Task: estimate the a mean-field microkinetic model on RPBE//rev-vdW-DF2 (worse than guessing on published processes) result for ruthenium thermal ALD on the Ru(0001) surface by alternating Ru(Me-amd)2(CO)2 and SiH(CH3)3 pulses (doses: 10 Pa for 2 s then 100 Pa for 10 s, with 5 s purges, Me-amd: N,N'-dimethylacetamidinate) (remark: this model missed its lab check; the model has no sink for the precursor's carbon, so any that stays limits growth; no growth of Ru, with solid C favoured; that may be false, as this functional puts deposition too far uphill).
Answer: net areal density of Ru atoms added per cycle at 200 °C 0.00 atoms/nm², net areal density of Ru atoms added per cycle at 300 °C 0.00 atoms/nm² and net areal density of Ru atoms added per cycle at 400 °C 0.00 atoms/nm²